Q: What does rev-vdW-DF2 give for the surface reaction SiHCl3* → SiHCl2* + Cl* on CoSi (100), Co/Si-terminated, carrying 1.9 EtCp per nm² beforehand (slab cell with a surface area of 1.56 nm²) (remark: this method missed its lab check on clean surfaces' barriers; any barrier to entering the layer is left out; DFT didn't follow the whole path)?
A: The energy of the transition state relative to the gas-phase reactant is -0.38 eV.

Task: estimate the RPBE on rescaled PBEsol geometries result for the [-12-10] step (for a miscut toward (0001)) on the (10-11) surface of Co (cobalt) (P6_3/mmc, hexagonal) ((30-34) vicinal slab, no reconstruction, step height 1 layer, terrace width 14.5 Å, short first interlayer spacing on the terrace, lowest-energy step-edge termination (PBEsol), minimum coordination number 7 at Co) (remark: the same calculation in r2SCAN+rVV10 missed its lab check; depends on the convention for the terraces' area, here their perpendicular projection).
Answer: step formation energy per period 198 meV and step formation energy per length 78.6 meV/Å

Task: estimate the HSE06-D3(BJ)//r²SCAN+rVV10 result for the reaction O-H* + O-Zr(C5H5)(NMe2)2* → (O)2Zr(C5H5)(NMe2)* + HNMe2 (later ligand exchange; following O-H* + ZrCp(NMe2)3 → O-Zr(C5H5)(NMe2)2* + HNMe2; the grafted Zr is bonded to two O of the surface) on amorphous InGaZnO4 with 6.9 OH/nm² (in-plane supercell area 1.16 nm²) (remark: r2SCAN+rVV10 missed its lab check on barriers; a higher saddle may lie on the way; may be largely strain; one patch of a glass that a learned potential made; the path ends above the lowest product, and the step's own rise may be far lower).
Answer: overall barrier (largest rise from any state to a later one, desorption included) 1.56 eV

Task: estimate the ωB97M-V//ωB97X-D3(BJ) result for the gas-phase dissociative electron attachment e⁻ + Zn(dmp)2 → Zn(dmp)⁻ (rearranged) + dmp (dmp: 3-dimethylaminopropyl) (remark: not checked against measurements).
Answer: thermochemical threshold energy at 0 K 2.85 eV

Task: estimate the r²SCAN-D4//ωB97X-D3(BJ) result for the gas-phase ion-pair formation e⁻ + CoH(cod) → CoH⁻ + cod⁺ + e⁻ (cod: 1,5-cyclooctadiene) (remark: not checked against measurements; a ground state's spin is unsure).
Answer: thermochemical threshold energy at 0 K 9.56 eV

Task: estimate the harmonic transition-state theory on RPBE//rev-vdW-DF2 result for the reaction Cu(hfac)(cod)* → Cu(hfac)* + cod* on Al-terminated θ-CuAl2(001) precovered with 1.6 hfac per nm² (1.83 nm² cell, cod: 1,5-cyclooctadiene, hfac: hexafluoroacetylacetonate) (remark: the surface itself rearranges; the layer rearranges into a higher form than its reference, and a lower one may exist; an adsorbed state may be short-lived; it may split as it lands; the barrier may be far too high, as the path may not begin at the reactant's lowest pose; may be too fast, as any rise to the separated fragments isn't counted; further bonds break past the saddle; the reactant is unbound in this method, so this means little).
Answer: log10 of the forward rate constant in s⁻¹ (200 °C) 0.8, log10 of the forward rate constant in s⁻¹ (300 °C) 3.1 and log10 of the forward rate constant in s⁻¹ (400 °C) 4.7

Task: estimate the LAK with a full core hole on r²SCAN geometries result for an O atom (neighbours Ga at 1.85 Å (which has 4 O), Zn at 1.89 Å (4 O), In at 2.05 Å (5 O); 3.82 Å from the defect) at an O vacancy (charge +2; the missing O was bonded to 1 In and 2 Ga; nearest metals Ga at 1.7 Å, Ga at 2.1 Å, In at 2.8 Å, Zn at 3.0 Å and Ga at 3.4 Å) in amorphous In-Ga-Zn oxide (In:Ga:Zn = 1:4:1) (1 eV broadening, energy scale calibrated to ZnO's measured peak) (remark: not checked against measurements; a learned potential made the glass).
Answer: peak cross-section of the O K-edge absorption (1st of 4 peaks) 0.87 Mb, peak cross-section of the O K-edge absorption (2nd of 4 peaks) 0.72 Mb, peak cross-section of the O K-edge absorption (3rd of 4 peaks) 0.66 Mb and peak cross-section of the O K-edge absorption (4th of 4 peaks) 0.65 Mb

Q: What does rev-vdW-DF2 give for an adsorbed fluorine atom on freestanding single-layer WSe2 (2H phase) under a biaxial tensile strain of 2% (remark: not checked against measurements)?
A: The formation energy when neutral (from F2 gas) is -0.74 eV.

Task: estimate the TASK result for a Ga DB (N_3 back-bonds) with added O, SiO2 on polar GaN, near-interface (interface 1 (SiO2 on Ga-polar GaN(0001)), 0.7 Å into the GaN) (remark: one site in one model; a lower structure may be missing; the passivant also bonds to other atoms; the same calculation in HSE06 missed its lab check).
Answer: transition level above valence band of GaN (+1/0) 0.07 eV and transition level above valence band of GaN (0/-1) 0.41 eV

Q: What does HSE06 give for Mg on Hf's site in HfO2 (Pca21) (charge -1, spin 1/2, about C1 symmetry, nucleus: Mg with 6 O at 2.10 to 2.22 Å, part of the defect, 2.11 Å from the atom with the most spin) (remark: this charge is never the stable one; the electron may be partly the host's own)?
A: The quadrupole coupling eQVzz/h of ²⁵Mg is 4.86 MHz, the field-gradient asymmetry η is 0.85, the net spin on the atom (in its Voronoi cell) is -0.005 electrons, the net s spin on the atom (in its PAW sphere) is -0.001 electrons and the net p spin on the atom (in its PAW sphere) is -0.001 electrons.

Q: What does HSE06 on r²SCAN+rVV10 geometries give for a single NbOI2-type layer of NbOFCl placed with F at the top and Cl at the bottom (after relaxation of an initially polar structure) (remark: not checked against measurements; another form is lower than the polar one)?
A: The in-plane 2D polarization is 113 pC/m, the electrostatic potential step (vacuum above minus below) is -1.087 V and the effective charge of a metal atom over its polar displacement is 9.8 e.

Task: estimate the rev-vdW-DF2 result for CH3NCH adsorbed on Pt(111).
Answer: shortest bond from adsorbate C to surface Pt 1.96 Å, shortest bond from adsorbate N to surface Pt 2.04 Å, C-H bond length within the adsorbate 1.10 Å and longest C-N bond length within the adsorbate 1.46 Å